crystal, symmetry, case, method, remark, surface energy [J/m²]
Ga4NPAs2, I-42m, "(100) surface plane, 8.0 Å thin film", DFT-PBEsol, -, 1.21
RbCdInCl6, P312, "(11-20) surface, 10.0 Å film", hybrid DFT (HSE06), -, 0.15
Pb2SeTe, P4/nmm, "(100) surface plane, 8.9 Å thin film", DFT-PBEsol, -, 0.30
Mg2Pd3Sb, P-3m1, "(11-20) surface, 9.1 Å film", DFT (r2SCAN), -, 0.87
Ir4Ni, R-3m, "(10-11) surface plane, 9.3 Å thin film", vdW-DF, doubtful: it includes the strain energy of another functional's geometry, 2.75
La2ZnIn, P4/mmm, "(110) surface, 13.3 Å film", hybrid DFT (HSE06), doubtful: it includes the strain energy of another functional's geometry, 0.87
TiRu5Si4, P4/mmm, "(101) surface, 11.5 Å film", DFT (r2SCAN), -, 2.66
W3Mo2Ge2Si8, C2/m, "(001) surface plane, 11.4 Å thin film", DFT (r2SCAN), -, 2.33
CaMgS2, Cmcm, "(001) surface, 16.4 Å film", hybrid DFT (HSE06), -, 0.30
Pb4SnS4Se, Cm, "(010) surface plane, 6.3 Å thin film", PET-OMat-S (machine-learned potential), -, 0.42
Ta5Rh4Pt, P4/mmm, "(110) surface, 8.0 Å film", vdW-DF3-opt1, doubtful: it includes the strain energy of another functional's geometry, 2.97
WRhPtNi, I-4m2, "(100) surface plane, 9.5 Å thin film", vdW-DF, doubtful: it includes the strain energy of another functional's geometry, 2.52
Mn2As2O7, C2/m, "(110) surface, 10.4 Å film", DFT (r2SCAN), not the ground state, 0.50
Ba5SnS6, C2/m, "(010) surface plane, 13.3 Å thin film", hybrid DFT (HSE06), -, 0.55
3R-copper aluminum dioxide, -, "(11-20) surface plane, 8.5 Å thin film", PET-OMat-S (machine-learned potential), -, 1.29
EuNiGe3, I4mm, "(100) surface plane, 4.3 Å thin film", DFT (r2SCAN), -, 0.93
NbRu2NiAl2, Amm2, "(010) surface, 6.3 Å film", DFT-PBEsol, -, 2.31
CoCu8, I4/mmm, "(001) surface plane, 3.6 Å thin film", HSE12s, doubtful: it includes the strain energy of another functional's geometry, 1.31
caesium silver bismuth chloride (Cs2AgBiCl6), I4/m, "(100) surface plane, 7.5 Å thin film", DFT-PBEsol, -, 0.22
Nb3Si2, P4/mbm, "(101) surface plane, 10.8 Å thin film", mBEEF, doubtful: it includes the strain energy of another functional's geometry, 2.46
Fe8Pt, I4/mmm, "(100) surface, 4.3 Å film", r2SCAN+SOC, doubtful: it includes the strain energy of another functional's geometry, 2.53
Zr2ZnAl, Amm2, "(010) surface plane, 8.4 Å thin film", DFT-PBEsol, -, 1.86
TiMnO4, P2/c, "(001) surface, 9.7 Å film", HISS, not the ground state; doubtful: it includes the strain energy of another functional's geometry, 1.48
CaY2O2, I4/mmm, "(100) surface plane, 5.8 Å thin film", r2SCAN+D3(BJ), -, 0.91
PdAuIn4, P4/mmm, "(101) surface, 7.4 Å film", hybrid DFT (HSE06), doubtful: it includes the strain energy of another functional's geometry, 0.71
Ga2Al3N5, I4/mmm, "(110) surface plane, 8.2 Å thin film", WC, doubtful: it includes the strain energy of another functional's geometry, 1.24
cubic CaAuBi, -, "(110) surface plane, 19.4 Å thin film", r2SCAN-L, doubtful: it includes the strain energy of another functional's geometry, 0.65
La2PtAl, R3m, "(11-20) surface plane, 6.8 Å thin film", optPBE-vdW, doubtful: it includes the strain energy of another functional's geometry, 1.08
BaPd2Au, R-3m, "(10-10) surface, 8.0 Å film", DFT (LDA), -, 1.44
Ti5TaN6, C2/m, "(010) surface plane, 4.5 Å thin film", DFT (r2SCAN), -, 2.90
HfTi2C, Cmmm, "(100) surface plane, 4.6 Å thin film", BLYP, doubtful: it includes the strain energy of another functional's geometry, 1.55
Hf2Co6B, Fm-3m, "(111) surface plane, 4.3 Å thin film", PET-OMat-S (machine-learned potential), -, 2.19